DFT results

Within r2SCAN+U linear response, alpha-iron(III) oxide [R-3c, no. 167] (transition: Néel) is found to have a mean-field T_N from linear-response exchange constants of 1022 K, a Curie-Weiss temperature from linear response of -911 K, a magnon bandwidth from linear-response theory of 115 meV and a spin-wave velocity vsw from linear-response theory of 34.9 km s⁻¹. In the lab, it shows a Curie-Weiss temperature of -2000 K (hematite).